Calculated properties

the gas-phase reaction InMe2(iPr) → InHMe2 + propene by PBE0-D3(BJ) -> size of the imaginary frequency along the reaction coordinate at the transition state 915 cm-1, transition-state C-H bond length (bond being broken) 1.647 Å, transition-state In-C bond length (bond being broken) 2.399 Å, dTS(In-H), forming bond 1.882 Å
the product complex of the gas-phase ligand exchange Mo(N(CH3)2)4 + SiH2Cl2 → Mo(N(CH3)2)3Cl + SiH2ClN(CH3)2, singlet by ωB97X-D3(BJ) -> Si-N bond distance (bond that forms during the reaction) 1.80 Å, Mayer bond order of the Si–N bond formed in the reaction 0.84
amorphous indium gallium oxide with an atomic In:Ga ratio of 1:5, Ga atom (bonded to 6 O; to 5 O without the defect; 2.81 Å from the defect) at interstitial H (charge -1; as a hydroxyl; nearest metals Ga at 2.3 Å, Ga at 2.4 Å, In at 2.6 Å, Ga at 2.8 Å and Ga at 3.0 Å) by LAK on r²SCAN geometries (remark: such values missed their lab check; a learned potential made the glass; metals trap two of the electrons, and in HSE06 such forms are almost never as stable as charge +1) -> ⁷¹Ga quadrupolar coupling constant C_Q 14.9 MHz
non-crystalline In–Ga–Zn oxide with [In]:[Ga]:[Zn] = 4:1:1, In atom (bonded to 5 O; 3.77 Å from the defect) at an O vacancy holding one H (charge -1; as H on metal; the missing O was bonded to 3 In and 1 Zn; nearest metals Zn at 1.6 Å, In at 2.1 Å, In at 2.2 Å, In at 3.6 Å and In at 3.7 Å) by LAK on r²SCAN geometries (remark: such values missed their lab check, which had only other elements; a learned potential made the glass; it may ionize in a larger cell; metals trap two of the electrons, and in HSE06 such forms are almost never as stable as charge +1; includes a lasting rearrangement of the glass) -> C_Q (e²qQ/h) of ¹¹⁵In 169 MHz